First-principles data

compound	symmetry	system	theory	S off-site displacement [Å]
Al	Fm-3m	N-S pair (interstitial N and S off-centre on a vacant Al site), 108-site supercell, 3.49 Å apart, sharing 1 host neighbour, N beside 4 Al, S beside 3 Al	r²SCAN	0.86
Cu	Fm-3m	C-S pair (interstitial C and S on Cu's site), 108-site supercell, 1.75 Å apart, sharing no host neighbours, C beside 4 Cu	r²SCAN	0.66